First-principles data

Q: What does r²SCAN on HSE06 geometries give for Ga on N's site in wurtzite GaN (space group P63mc) (charge 0, spin 1, about C3v symmetry, nucleus: Ga with 3 N at 1.92 to 1.94 Å and 1 Ga at 2.30 Å, 2.3 Å from the atom with the most spin, mean of 3 alike)?
A: The quadrupole coupling eQVzz/h of ⁶⁹Ga is 17.6 MHz and the net spin on the atom (in its Voronoi cell) is 0.186 electrons.